DFT results

crystal & symmetry & system & theory & unit-cell parameter a [Å] & lattice parameter c [Å] & crystallographic density D$_{x}$ [g/cm3] & mean distance to the closest neighbouring atom [Å] & shortest Ga–neighbor distance in the first coordination shell [Å] & largest Ga–ligand distance in the first coordination shell [Å] & experimental value \\
\hline
wurtzite GaN & P63mc & at 4 GPa & DFT-PBEsol & 3.160 & 5.149 & 6.245 & 1.932 & 1.932 & 1.939 & GaN (P63mc) at ambient pressure: density = 6.09 g/cm³ (298 K); GaN (wurtzite, P63mc) at ambient pressure: a = 3.189, c = 5.185 Å (298 K) \\